| Formula | Method | Remark | Log10 of the high-pressure rate constant in s⁻¹ (200 °C) | Log10 of the high-pressure rate constant in s⁻¹ (300 °C) | Log10 of the high-pressure rate constant in s⁻¹ (400 °C) |
|---|---|---|---|---|---|
| gas-phase reaction AlH2(NEt2) → AlH2(NHEt) + C2H4 | transition-state theory on ωB97M-V//PBE0-D3(BJ) | not checked against measurements | -20.9 | -14.8 | -10.5 |
| the gas-phase reaction SiMe3(OiPr) → SiMe3(OH) + propene | transition-state theory on ωB97M(2)//PBE0-D3(BJ) | not checked against measurements | -15.1 | -10.0 | -6.5 |
| the gas-phase reaction SnH3(nPr) → SnH4 + propene | transition-state theory on ωB97M(2)//PBE0-D3(BJ) | not checked against measurements | -24.1 | -17.5 | -12.9 |
| gas-phase reaction P(vinyl)3 → PH(vinyl)2 + C2H2 | transition-state theory on r²SCAN-D4//PBE0-D3(BJ) | not checked against measurements | -17.2 | -11.9 | -8.1 |